transition-state theory on HSE06-D3(BJ)//r2SCAN+rVV10 predicts that the reaction C3H9OSi* + H2 → C3H10OSi + H* at a full inhibitor layer of (diethylamino)trimethylsilane (bound by SiMe3(NEt2) + H* → SiC3H9* + C4H11N; 2.7 per nm²) on amorphous Al2O3 with 7.2 OH per nm² (1.11 nm² cell, gas at 10 Pa) (remark: r2SCAN+rVV10 missed its lab check on layers' densities and losses; one patch of a glass that a learned potential made; the slab has a lower form) has a log10(r_net / s⁻¹) per site at 150 °C, competing reactions neglected of -19.1, a log10(r_net / s⁻¹) per site at 250 °C, competing reactions neglected of -14.0, a log10(r_net / s⁻¹) per site at 350 °C, competing reactions neglected of -10.7 and a log10(r_net / s⁻¹) per site at 450 °C, competing reactions neglected of -8.7.
transition-state theory on optB88-vdW//r2SCAN+rVV10 gives the reaction O-H* + Ru(EtCp)2 → O-Ru(EtCp)* + EtCpH (Ru(EtCp)2 = bis(ethylcyclopentadienyl)ruthenium) at a full inhibitor layer of acetic acid (bound by AcOH + OH* → C2H3O2* + H2O; 3.4 per nm²), less one molecule per cell, on a-SiO2 (4.1 OH/nm²) (in-plane cell area 1.45 nm², pressure of the gas 10 Pa) (remark: not checked against measurements; one patch of a glass that a learned potential made; the slab has a lower form; with estimated vibrations) a log10(r_net / s⁻¹) per site at 150 °C, competing reactions neglected of -15.0, a log10(r_net / s⁻¹) per site at 250 °C, competing reactions neglected of -12.1 and a log10(r_net / s⁻¹) per site at 350 °C, competing reactions neglected of -10.5.
transition-state theory on rev-vdW-DF2//r2SCAN+rVV10 predicts that the reaction Ru(cymene)(chd) → Ru(cymene)* + chd (Ru(cymene)(chd) = (1,3-cyclohexadiene)(p-cymene)ruthenium) on amorphous Si3N4 with 4.3 NH2 and 4.3 NH per nm² (1.16 nm² cell, gas at 10 Pa) (remark: this method missed its lab check on sticking probabilities; a lower path may exist; its edge-sharing tetrahedra may be unusually reactive; one patch of a glass that a learned potential made; the slab has a lower form; with estimated vibrations) has a log10(r_net / s⁻¹) per site at 150 °C, competing reactions neglected of -27.6, a log10(r_net / s⁻¹) per site at 250 °C, competing reactions neglected of -22.4, a log10(r_net / s⁻¹) per site at 350 °C, competing reactions neglected of -18.8 and a log10(r_net / s⁻¹) per site at 450 °C, competing reactions neglected of -16.3.
transition-state theory on optB88-vdW//r2SCAN+rVV10 gives the reaction [C5H4N]* + RuCp2 → C5H5* + [C5H4N]Ru(C5H5)* (RuCp2 = bis(cyclopentadienyl)ruthenium) at a full inhibitor layer of pyridine (bound by pyridine → C5H4N* + ½ H2; 4.5 per nm²) on bare TiN(100) (1.78 nm² cell, gas at 10 Pa) (remark: not checked against measurements; from a constrained structure, not a true saddle; the final products' energy is unknown; with estimated vibrations) a log10(r_net / s⁻¹) per site at 150 °C, competing reactions neglected of -64.1, a log10(r_net / s⁻¹) per site at 250 °C, competing reactions neglected of -51.8 and a log10(r_net / s⁻¹) per site at 350 °C, competing reactions neglected of -43.4.
transition-state theory on rev-vdW-DF2//r2SCAN+rVV10 predicts that the reaction MoCl5 → MoCl4* + Cl* at a full inhibitor layer of isopropanol (bound by iPrOH → C3H7O* + ½ H2; 3.9 per nm²) on pristine Mo(110) (in-plane cell area 1.54 nm², pressure of the gas 10 Pa) (remark: not checked against measurements; other bonds change too; the inhibitors move aside, over an unknown barrier; the product can fall back, so it assumes a further step that takes 1 s; with estimated vibrations) has a log10(r_net / s⁻¹) per site at 250 °C, competing reactions neglected of 2.0, a log10(r_net / s⁻¹) per site at 400 °C, competing reactions neglected of 1.6 and a log10(r_net / s⁻¹) per site at 550 °C, competing reactions neglected of 1.3.
transition-state theory on HSE06-D3(BJ)//r2SCAN+rVV10 gives the reaction C3H9OSi* + H2O → C3H10OSi + OH* at a full inhibitor layer of (diethylamino)trimethylsilane (bound by SiMe3(NEt2) + H* → SiC3H9* + C4H11N; 2.5 per nm²) on a-HfO2 (6.7 OH/nm²) (in-plane cell area 1.19 nm², pressure of the gas 10 Pa) (remark: r2SCAN+rVV10 missed its lab check on layers' densities and losses; one patch of a glass that a learned potential made; the loss may only thin the layer) a log10(r_net / s⁻¹) per site at 150 °C, competing reactions neglected of -0.9, a log10(r_net / s⁻¹) per site at 250 °C, competing reactions neglected of -0.6, a log10(r_net / s⁻¹) per site at 350 °C, competing reactions neglected of -0.4 and a log10(r_net / s⁻¹) per site at 450 °C, competing reactions neglected of -0.2.
transition-state theory on r2SCAN+rVV10 gives the reaction RuO4 → RuO3* + O* at a full inhibitor layer of benzenethiol (bound by PhSH → C6H5* + S* + ½ H2; 1.9 per nm²), less one molecule per cell, on pristine Ru(0001) (in-plane cell area 1.57 nm², pressure of the gas 10 Pa) (remark: not checked against measurements; a higher saddle may lie on the way; a structure isn't fully relaxed; from a constrained structure, not a true saddle; with estimated vibrations) a log10(r_net / s⁻¹) per site at 150 °C, competing reactions neglected of 4.3, a log10(r_net / s⁻¹) per site at 250 °C, competing reactions neglected of 4.3 and a log10(r_net / s⁻¹) per site at 350 °C, competing reactions neglected of 4.2.
transition-state theory on rev-vdW-DF2//r2SCAN+rVV10 gives the reaction HfCp(NMe2)3 → Hf(C5H5)(NMe2)2* + NMe2* (HfCp(NMe2)3 = (cyclopentadienyl)tris(dimethylamido)hafnium) at a full inhibitor layer of benzotriazole (bound by benzotriazole → C6H5N3*; 2.0 per nm²) on pristine W(110) (in-plane cell area 1.48 nm², pressure of the gas 10 Pa) (remark: not checked against measurements; an unconfirmed saddle; the product can fall back, so it assumes a further step that takes 1 s; with estimated vibrations) a log10(r_net / s⁻¹) per site at 150 °C, competing reactions neglected of -26.3, a log10(r_net / s⁻¹) per site at 250 °C, competing reactions neglected of -25.1 and a log10(r_net / s⁻¹) per site at 350 °C, competing reactions neglected of -24.2.